At the r2SCAN+rVV10 level, the reaction Ru(chd)(CO)3 → Ru(chd)(CO)2* + CO* (Ru(chd)(CO)3 = tricarbonyl(1,3-cyclohexadiene)ruthenium) at a full inhibitor layer of butanethiol (bound by BuSH → C4H9S* + ½ H2; 5.7 per nm²), less one molecule per cell, on bare Ru(0001) slab (1.57 nm² surface unit cell) (remark: other bonds change too; the inhibitors move aside, over an unknown barrier) shows a q_B(reacting C, TS) from Bader charge analysis of 0.69 e.